Simulation summary

Formula & Symmetry & Case & Method & Result \\
\hline
Zr4IrCu3 & P4/mmm, #123 & - & DFT (PBEsol) & volume 17 Å^3/atom \\
Al3GaP4 & P-43m, #215 & +1.6% biaxial strain in the (111) plane, other dimensions held & DFT (PBE) & mean NN distance 2.397 angstrom; shortest bond length from P to its first coordination sphere 2.394 angstrom; d_max from P to its first coordination shell 2.422 angstrom \\
Na2Ca3Te4 & P-43m, #215 & - & PET-OMAD-S (machine-learned potential) & bulk modulus B0 18 GPa \\
β-H2CdO2 & - & -1.5% uniaxial strain along [0001] & HSE06@PBE & computed direct band gap 3.665 eV \\
colquiriite-type LiCaCrF6 & - & spins ferromagnetic & HSE06 hybrid DFT & magnetization M 0.3 Bohr magnetons per atom \\
ZnSnPBi & Pmm2, #25 & - & DFT (PBEsol) & DOS within ~0.2 eV of EF 0.185 states/eV per atom; Fermi velocity averaged over the Fermi surface 4.099 10⁵ m/s \\
Si3C & R3m & - & DFT (PBE) & volume 15 Å^3/atom \\
PbZnSnSe4 & I-4, #82 & - & PET-MAD-S 1.6+D3(BJ) (machine-learned potential) & ΔHf -0.5 eV/atom \\
HfW2VO8 & P2/m & on the lattice of HfW2NbO8 & DFT (PBEsol) & computed E_gap 0.0 eV \\
VS2 & Pnnm, #58 & - & DFT (PBE) & magnetization M 0.1 Bohr magnetons per atom \\
Cd6SSe5 & P3m1, #156 & - & DFT (PBE) & computed E_gap 0.6 eV \\
Sc2InGa2N5 & R-3m & - & optB88-vdW & hole effective mass (harmonic mean over directions) 0.718 m0 \\
SnGeSi2O8 & Cmm2, #35 & +1.2% uniaxial strain along [100] & DFT (PBEsol) & unit-cell edge length a 6.202 angstrom; b 6.280 angstrom; lattice parameter c 5.745 angstrom; volumetric mass density 5.573 g/cm³; mean NN distance 1.817 angstrom; shortest bond length from Si to its first coordination sphere 1.772 angstrom \\
CsGaOSe & Pmm2, #25 & - & DFT (PBE) & volume 27 Å^3/atom \\
Ni4AuCuSn2 & R-3m & - & DFT-LDA & ΔHf -0.2 eV/atom \\
CrBO3 & R-3c & - & DFT (PBEsol) & maximum spin magnetic moment on a single atom 2.407 μB \\